* ordered In<sub>0.75</sub>Ga<sub>0.25</sub>Te (I422): DFT (PBEsol) (remark: doubtful: it includes the strain energy of another functional's geometry) energy of mixing from InTe and GaTe in the I4/mcm structure 24.21 meV/atom
* InGaTe2 (I222): DFT (PBE) (remark: doubtful: the cell and its end members may not have kept one structure) energy of mixing from InTe and GaTe in the I4/mcm structure 7.114 meV/atom